DFT results

## Mo-Fe-Ir compound MoFe4Ir in F-43m, #216
r2SCAN results
magnetic moment per atom: 1.50 Bohr magnetons per atom

## Na3InCr2Se6 in C2/m
r2SCAN results
nearest-neighbour Cr–Se distance: 2.58 Å
nearest-neighbour In–Se distance: 2.74 Å
nearest-neighbour Na–Se distance: 2.90 Å

## Ca-Pt-Ga-Sn compound Ca2Pt4GaSn3 in P-4m2, #115
r2SCAN results
ħω_p (intraband, unscreened): 4.67 eV
smallest eigenvalue of the unscreened plasma frequency tensor: 2.56 eV
lowest volume plasmon energy E_p: 12.85 eV
quasi-static Q_LSPR (−ε_1/ε_2) at 633 nm: 0.80
total solar absorptance of an opaque surface: 34 %
visible transmittance T_vis at a film thickness of 10 nm: 39 %

## AlHgICl4 in C2/m, #12
r²SCAN+rVV10 results
mean net atomic charge of Hg from Bader analysis: 0.69 e
mean net atomic charge of Al from Bader analysis: 2.46 e
mean net atomic charge of I from Bader analysis: -0.08 e
mean net atomic charge of Cl from Bader analysis: -0.77 e

## Sr-Pt-Ag compound Sr4Pt2Ag in Cm, #8
r2SCAN results
volume per atom: 31.8 Å³ per atom

## filled skutterudite Pt4LaGe12
r2SCAN results
perceptual lightness L*: 75
CIELAB red-green coordinate a*: 0.00
colour coordinate b*: -5
C* (CIELAB color): 5

## Cs2GeTe4 in Pnma, #62
r²SCAN+rVV10 results
bulk modulus: 17 GPa

## Mg-Rh-Ag compound Mg6RhAg in I4/mmm, #139
r2SCAN results
ħω_p (intraband, unscreened): 5.99 eV
smallest eigenvalue of the unscreened plasma frequency tensor: 4.27 eV
lowest volume plasmon energy E_p: 10.91 eV
quasi-static Q_LSPR (−ε_1/ε_2) at 633 nm: 0.62
total solar absorptance of an opaque surface: 27 %
visible transmittance T_vis at a film thickness of 10 nm: 22 %

## Ca3MnTa3N8 in R-3m
r2SCAN results
average Bader volume per Ca atom: 11.5 Å3
average Bader volume per Mn atom: 7.9 Å3
average Bader volume per Ta atom: 10.1 Å3
average Bader volume per N atom: 14.1 Å3

## cadmium iridium fluoride CdIrF6 in R-3, #148
HSE06 results
largest sphere-integrated Ir moment magnitude: 0.55 μ_B

## Nd3SbO7 in Cmcm
r2SCAN results
G: 83.3 GPa
elastic modulus: 213 GPa
Poisson's ratio: 0.28
D_calc: 6.88 g/cm3
bulk modulus under hydrostatic loading: 157 GPa
elastic anisotropy index Aᵁ: 0.07

## potassium rhodium neptunium sulfide KRhNp2S4 in Cmcm, #63
r2SCAN results
N_4d(E_F) of Rh in states/(eV·Rh atom): 0.63
N_6d(E_F) of Np in states/(eV·Np atom): 0.074
N_5f(E_F) of Np in states/(eV·Np atom): 0.48
N_3p(E_F) of S in states/(eV·S atom): 0.13

## La-Sc-Pt-Cu compound LaScPt2Cu in I-4m2, #119
r2SCAN results
volume per atom: 20.3 Å³ per atom

## silver tin chloride Ag2SnCl4 in I41/amd, #141
r²SCAN+rVV10 results
VBM-referenced center of mass of the occupied Cl 3p partial DOS: -3.00 eV

## Sc-Mg-Nb compound Sc2MgNb in P4/mmm, #123
r2SCAN results
bulk resistivity times mean free path along the axis where the product is largest: 15.5 ×10⁻¹⁶ Ω m²

## Cs2Lu7CCl18 in R-3
r²SCAN+rVV10 results
EFG V_zz (Cs): -0.64 ×10²¹ V/m²
asymmetry parameter η of the Cs EFG tensor: 0.00
Cs NQCC (absolute value): 0.053 MHz
max. NQR freq. (Cs): 0.011 MHz
EFG V_zz (C): -0.05 ×10²¹ V/m²
asymmetry parameter η of the C EFG tensor: 0.00

## neodymium vanadium oxide Nd5V2O12 in P-1, #2
r²SCAN+U results
average spin moment per V atom including induced moments: 0.50 μ_B

## Mg2FeRuP2 in Ibam
r2SCAN results
plasma energy ħω_p: 2.24 eV
rms band velocity at the Fermi level: 2.40 ×10⁵ m/s
figure of merit ρ_0λ: 26.0 ×10⁻¹⁶ Ω m²
lowest free-carrier plasma energy: 1.29 eV
plasma frequency along the direction where it is highest: 2.79 eV
product of resistivity and electron mean free path along the most favourable axis: 18.1 ×10⁻¹⁶ Ω m²

## palladium aluminum telluride Pd9Al2Te in P4/mmm, #123
r2SCAN results
tellurium 5p occupation number per atom: 3.8
occupied Te 5p band centre relative to E_F: -5.46 eV

## Pd-Cu-Ag compound PdCuAg in Cmcm, #63
r2SCAN results
average Bader volume per Pd atom: 16.5 Å3
average Bader volume per Cu atom: 11.4 Å3
average Bader volume per Ag atom: 15.9 Å3

## Sc-Pd-Au compound ScPdAu6 in C2/m, #12
r2SCAN results
elastic tensor component C46: 15.9 GPa

## calcium lanthanum neptunium nitride CaLa2NpN4 in Fmm2, #42
r2SCAN results
m_e*: 0.75 m₀

## ZrNbGa6 in P4/mmm
r2SCAN results
average Bader volume per Zr atom: 14.7 Å3
average Bader volume per Nb atom: 16.1 Å3
average Bader volume per Ga atom: 16.7 Å3

## Ba-Mg-Zn compound Ba2Mg5Zn12 in R-3m, #166
r2SCAN results
width of the hyperbolic region: 0.00 eV
mean imaginary part of the interband dielectric function from 800 to 2500 nm: 71